{"compound": "DyAsO4", "space_group": "I41/amd", "method": "DD-r2SCANH", "remark": "4f levels left out", "calculated bandgap energy [eV]": 7.71}